Simulation summary

With HSE06 hybrid DFT, we obtain for Al4P3Sb in Amm2 a calculated electronic band gap of 1.00 eV.
Calculations on PtSnS2TeSe in C2/m (uniaxially strained by +2.4% along [010], zero transverse strain) with rVV10 (remark: doubtful: the gap is so narrow that the bands may be crossed or inverted) yield a calculated minimum vertical band gap of 0.071 eV.
With MACE-MPA-0 (machine-learned potential), we obtain for the magnesium tin zinc oxide Mg2SnZn2O5 in R3m an E_form of -1.91 eV per atom.
Calculations on PtCu intermetallic in Pm-3m with OFR2 yield a mean atomic volume of 13.2 Å^3/atom.